Calculated properties

Within DFT (r2SCAN), an O atom (bonded to 2 In and 3 Zn; to 1 In and 3 Zn without the defect; 3.71 Å from the defect) at an O vacancy holding one H (charge -1; as H on metal; the missing O was bonded to 1 Ga and 3 Zn; nearest metals Ga at 1.8 Å, Zn at 1.9 Å, Zn at 2.5 Å, Zn at 2.9 Å and Zn at 3.3 Å) in amorphous InGaZnO_x (In/Ga/Zn molar ratio 2/1/3) (remark: such values missed their lab check; a learned potential made the glass; it may ionize in a larger cell; metals trap two of the electrons, and in HSE06 such forms are almost never as stable as charge +1) is found to have a nuclear quadrupole coupling constant C_Q of ¹⁷O of 1.39 MHz and an asymmetry parameter of the nuclear quadrupole interaction of 0.59.
One impact of a neutral 75 eV Ar atom on surface-fluorinated monoclinic HfO$_{2}$($\bar{1}$11) (F areal density 18.3 nm⁻²) (along the normal, straight-in line passing 1.14 Å from F (z = +1.0 Å) and 1.30 Å from Hf (z = −0.5 Å), z from the top, slab at 0 K) was studied in DFT (r2SCAN) (remark: not checked against measurements; a longer run might end differently; one trajectory, not a mean), where its permanent energy change from the Ar impact (relaxed slab with the Ar and any ejected species at rest, vs. untouched slab and free projectile) equals 3.09 eV.
The ($\mathrm{Mg_{Si}}$ + $\mathrm{Ti_{Si}}$) complex in 4H-silicon carbide (space group P6$_{3}$mc, #186) (4H polytype, q = 0, S = 1, Si(k)–Si(k) sites, near-C1 symmetry) was studied in PBEsol on HSE06 geometries (remark: the ground state is unsure), where its net unpaired spin on all carbon atoms combined equals 1.73 electrons, its net unpaired spin on all magnesium atoms combined equals 0.08 electrons, its net unpaired spin on all silicon atoms combined equals 0.14 electrons and its net unpaired spin on all titanium atoms combined equals 0.04 electrons.
Within optB86b-vdW on r2SCAN geometries, vacancy-assisted osmium migration in cubic tantalum carbide (space group Fm$\bar{3}$m, #225) (substituting for Ta, as a complex with a vacant Ta site) (remark: the same calculation in r2SCAN missed its lab check) is found to have a diffusion activation energy at constant vacancy concentration of 4.50 eV.